{"compound": "monoclinic Zn3TeSe2", "space_group": "#9", "system": "F interstitial", "method": "the study of a defect in HSE06 (with r²SCAN+rVV10's lattice and size correction)", "donor level below the CBM (HSE06) [eV]": 1.69, "acceptor transition level of the defect above the valence band maximum (HSE06) [eV]": 0.58, "deepest defect energy level above the VBM or below the CBM, whichever is closer (DFT-HSE06) [eV]": 0.58}
{"compound": "orthorhombic dicalcium stannate", "space_group": "#61", "method": "r2SCAN meta-GGA", "total magnetic moment per atom [Bohr magnetons per atom]": 0.0}
{"compound": "orthorhombic CaSrSi", "space_group": "#62", "method": "r2SCAN meta-GGA", "remark": "no self-trapped carrier was found", "self-trapping energy E_ST for electrons [eV]": 0.00, "small electron polaron binding energy on a metal or metalloid site [eV]": 0.00}
{"compound": "monoclinic OsCa2Si2", "space_group": "#12", "method": "r2SCAN meta-GGA", "calculated E_gap [eV]": 0.0}
{"compound": "monoclinic NiTc3P4", "space_group": "#6", "method": "r2SCAN meta-GGA", "total magnetic moment per atom [Bohr magnetons per atom]": 0.0}
{"compound": "(110) half-Heusler FeTiSb surface", "system": "slab: large", "method": "r2SCAN meta-GGA", "E_ad of S using r²SCAN [eV]": -2.98}
{"compound": "cubic Ti4N3", "space_group": "#221", "method": "r2SCAN meta-GGA", "E_f [eV atom⁻¹]": -1.7}
{"compound": "SnO", "space_group": "Pmn21", "system": "interstitial Cl", "method": "the study of a defect in DD-RSH-CAM (with r²SCAN+rVV10's lattice and size correction)", "depth of the defect donor level below the conduction band edge (DD-RSH-CAM functional) [eV]": 1.15, "defect acceptor ionization energy E_A − E_V from DD-RSH-CAM [eV]": 1.30, "distance of the deepest charge transition level from the closer band edge, calculated with DD-RSH-CAM [eV]": 1.15}